Simulation summary

We ran r²SCAN on Fe2Pd9Te (P4/mmm) and found that its mean Bader charge on iron atoms is 0.86 e, its mean Bader charge on palladium atoms is -0.22 e and its mean Bader charge on tellurium atoms is 0.27 e. When Y₂MgRu (Pnma) is calculated with r²SCAN, the mean Bader charge on yttrium atoms is 1.35 e, the mean Bader charge on magnesium atoms is 0.50 e and the mean Bader charge on ruthenium atoms is -3.19 e. When CaF2 (Fm-3m) is calculated with r²SCAN, the mean Bader charge on calcium atoms is 1.69 e and the mean Bader charge on fluorine atoms is -0.85 e. We ran r²SCAN on Sc₂ZnIn (P4/mmm) and found that its mean Bader charge on scandium atoms is 1.39 e, its mean Bader charge on zinc atoms is -1.23 e and its mean Bader charge on indium atoms is -1.55 e. When Ca₃Pd₃Ga₈ (C2/m) is calculated with r²SCAN, the mean Bader charge on calcium atoms is 1.36 e, the mean Bader charge on palladium atoms is -0.99 e and the mean Bader charge on gallium atoms is -0.14 e. When magnesium orthosilicate (P3̄m1) is calculated with r²SCAN, the mean Bader charge on magnesium atoms is 1.76 e, the mean Bader charge on silicon atoms is 3.29 e and the mean Bader charge on oxygen atoms is -1.71 e. When CaOsSi (P4/nmm) is calculated with r²SCAN, the mean Bader charge on calcium atoms is 1.35 e, the mean Bader charge on osmium atoms is -1.49 e and the mean Bader charge on silicon atoms is 0.14 e. When CaMg₂Ni₉ (R3̄m) is calculated with r²SCAN, the mean Bader charge on calcium atoms is 1.33 e, the mean Bader charge on magnesium atoms is 1.59 e and the mean Bader charge on nickel atoms is -0.50 e. When La₃O₃Se (R3̄) is calculated with r²SCAN, the mean Bader charge on lanthanum atoms is 1.91 e, the mean Bader charge on oxygen atoms is -1.38 e and the mean Bader charge on selenium atoms is -1.35 e. We ran r2SCAN+U+rVV10 on TaVBr₆ (P3̄1m) and found that its mean Bader charge on tantalum atoms is 1.98 e, its mean Bader charge on vanadium atoms is 1.34 e and its mean Bader charge on bromine atoms is -0.55 e. We ran r²SCAN on Mn₄GaAl₃ (Pmmm) and found that its mean Bader charge on manganese atoms is -0.26 e, its mean Bader charge on gallium atoms is -0.68 e and its mean Bader charge on aluminum atoms is 0.57 e. We ran r²SCAN on La₂YAg₅ (I4/mmm) and found that its mean Bader charge on lanthanum atoms is 1.31 e, its mean Bader charge on yttrium atoms is 1.67 e and its mean Bader charge on silver atoms is -0.86 e. When La₂NiAu₃Sn₄ (P4̄m2) is calculated with r²SCAN, the mean Bader charge on lanthanum atoms is 1.60 e, the mean Bader charge on nickel atoms is -0.44 e, the mean Bader charge on gold atoms is -1.16 e and the mean Bader charge on tin atoms is 0.18 e. When β-ditantalum hydride is calculated with r²SCAN, the mean Bader charge on tantalum atoms is 0.36 e and the mean Bader charge on hydrogen atoms is -0.73 e. When C₂₆H₃₀N₈O₆S₂ (P1̄) is calculated with r2SCAN+rVV10, the mean Bader charge on carbon atoms is 0.13 e, the mean Bader charge on hydrogen atoms is 0.24 e, the mean Bader charge on oxygen atoms is -1.41 e, the mean Bader charge on nitrogen atoms is -1.12 e and the mean Bader charge on sulfur atoms is 3.38 e. When Sr₂PdAlO₆ (R3̄m) is calculated with r²SCAN, the mean Bader charge on strontium atoms is 1.66 e, the mean Bader charge on palladium atoms is 1.54 e, the mean Bader charge on aluminum atoms is 2.59 e and the mean Bader charge on oxygen atoms is -1.24 e.